First-principles data

WMo$_{2}$CrN$_{4}$ in P3m1, $\mathrm{Ti_{Cr}}$ (site 2 of 2), dopant: Ti, 16.7% by hybrid DFT (HSE06) -> density of states within about 0.4 eV of the Fermi level 0.318 states/eV per atom